DFT results

titanium arsenide Ti5As3 (P6_3/mcm) / r2SCAN / a-axis lattice constant: 7.518 Å / length of lattice vector c: 5.171 Å
InAl3AsSb3 (Pm), Zn substituting for Al (next to 1 As and 3 Sb), 1 in 12 / r2SCAN / a-axis lattice constant: 7.511 Å / b: 4.310 Å / length of lattice vector c: 7.575 Å / mean dopant-site bond length (CN = 4): 2.610 Å / relative change in volume per atom: -0.486 %
TcF2Cl2 (Cmmm) / r²SCAN+rVV10 / a-axis lattice constant: 6.787 Å / b: 7.234 Å / length of lattice vector c: 3.558 Å
In5Ga3Se5S3 (P3m1), Sb substituting for S (site 1 of 3), 1 in 9 / r²SCAN+D3(BJ) / a-axis lattice constant: 3.886 Å / length of lattice vector c: 32.79 Å / mean dopant-site bond length (CN = 3): 2.630 Å / relative change in volume per atom: 1.198 %